Calculated properties

substitutional H impurity at a lattice site 2.1 Å beneath the (110) surface of Mo, H at the side of the vacancy, vacancy formation included by r2SCAN+rVV10 on rescaled rev-vdW-DF2 geometries (remark: the same calculation in rev-vdW-DF2 missed its lab check on pure metals; metastable, as the impurity lies lower away from the site) → ΔE_sub for H replacing Mo, gas-phase ½ H2 and solid Mo references 2.70 eV, seg. energy (ref. like site at depth 4.4 Å, negative favors this site) -0.01 eV
hydroxylated monoclinic HfO2(-111), with 2.3 terminal OH and 2.3 bridging OH per nm², C atom (in C6H14O2Ti; bonded to 3 H and C; 3.6 Å above the adsorbate-free surface's top heavy atom; one of 2 alike) of the adsorbed product of the step O-H* + O-Ti(OiPr)3* → (O)2Ti(OiPr)2* + iPrOH (earlier: Ti(OiPr)4 binds at O-H and loses OiPr as iPrOH), coverage 0.76 per nm² by HSE06 ΔSCF on r2SCAN+rVV10 geometries (remark: its lab check passed, but had no case like this; the product may have lower forms) → C 1s binding energy (referenced to the vacuum level of the adsorbate-free surface, calibrated to one measured line) 290.02 eV
atomic H adsorbed on Si-terminated CoSi2(111) precovered with 1.3 iPr-amd per nm², 1.49 nm² cell, iPr-amd: N,N'-diisopropylacetamidinate by rev-vdW-DF2 → minimum adsorbate–surface H–Co distance 1.60 angstrom, minimum adsorbate–surface H–Si distance 1.74 angstrom
hexagonal GeO2, fluorine atom occupying an oxygen lattice site next to a fluorine atom occupying an oxygen lattice site, charge -1, spin 1/2, about C1 symmetry, nucleus: Ge with 3 O at 1.81 to 1.82 Å and 1 Ge at 2.67 Å, 2.67 Å from the atom with the most spin by hybrid DFT (HSE06) (remark: this charge is never the stable one; the isotropic part lacks core polarization) → isotropic ⁷³Ge hyperfine constant -636 MHz, ⁷³Ge dipolar hyperfine constant T (A∥ = a_iso + 2T) -8.87 MHz
Ni at the Σ7 (321)[-111] symmetric tilt grain boundary in fcc Rh, substituting for Rh, 3.7 solute atoms per nm² by LDA + Landauer transport (remark: the same calculation in r2SCAN missed its lab check on pure metals' clean boundaries; what a magnetic solute adds depends strongly on the functional; the functionals differ on the solute's moment; may not be converged; its magnetic state is unsure) → RA_↑ 0.913 fΩ m², specific resistance for spin-down electrons 0.913 fΩ m²
GaN with dual cation substitution by Mg (6.25%) and Mo (2.08%) in the layered-hexagonal (h-BN-type) phase, layers held planar, fully relaxed, single Ga44Mg3MoN48 SQS by HSE06 on r2SCAN+rVV10 geometries (remark: not checked against measurements) → energy difference from the wurtzite phase, E − E_wurtzite 415.0 meV per formula unit
wurtzite AlN, platinum atom occupying an aluminum lattice site, defect charge +1, spin magnetic moment 2 μB by DFT-PBEsol (remark: its small supercell probably lowers the symmetry) → smallest eigenvalue of the on-site force-constant matrix of Pt 13.6 eV/Å², intermediate principal on-site spring constant k_mid of platinum 14.3 eV/Å², on-site force constant of Pt along the stiffest direction 15.4 eV/Å²
Ge(111), with one H on each top Ge atom, etch step (*Ge)SiH3 + HCl(g) → *GeH + SiH3Cl(g) (HCl breaking the last Si-Ge back bond), 1.25 nm² cell by HSE06-D3(BJ)//r2SCAN+rVV10 with a CCSD(T) cluster correction (remark: r2SCAN+rVV10 missed its lab check on barriers) → E_act (adsorbed reactants → TS) 1.66 eV, TS energy relative to isolated reactants 1.48 eV, reverse barrier from the adsorbed products 2.13 eV, effective barrier (largest energy rise from an earlier to a later state along the pathway, including desorption) 1.66 eV